| crystal | symmetry | theory | B0 [GPa] |
|---|---|---|---|
| Na₂H(BH₄) | Pc | r2SCAN | 13 |
| Sm2Zn7 | Cmcm | PBE | 68 |
| Mo3Al8 | C2/m | r2SCAN | 153 |
| Ba₂Pt₉Ag₂Cd₆ | R3̄m | r2SCAN | 120 |
| TiSnO₄ | P2/c | r2SCAN | 216 |
| GdPd | Cmcm | r2SCAN | 85 |
| GeB₄O₈ | C2/c | r2SCAN+rVV10 | 44 |
| Os₆Ir | Pnma | r2SCAN | 424 |